Simulation summary

Compound  Symmetry  Case  Theory  Result
ordered Sn0.8Ge0.2Se2  P-3m1  Pb substituting for Sn (Pb_Sn) (site 2 of 2), 1 out of 12  PBEsol+D3(BJ)  theoretical highest occupied to lowest unoccupied eigenvalue gap 0.097 eV
Pb7S5Se2  P-1  neutral interstitial Pb (Pb_i), 28-atom supercell  mTASK  theoretical highest occupied to lowest unoccupied eigenvalue gap 0.720 eV
ScTl2BiSe4  P2/m  neutral Se-on-Sc antisite, 32-atom cell  DFT (PBEsol)  theoretical highest occupied to lowest unoccupied eigenvalue gap 0.000 eV
TiSi3C4  P3m1  vanadium substituting for Ti (site 1 of 2), 25% V doping  DFT (PBEsol)  theoretical highest occupied to lowest unoccupied eigenvalue gap 0.000 eV; theoretical largest spacing between adjacent energy levels near the Fermi level 0.260 eV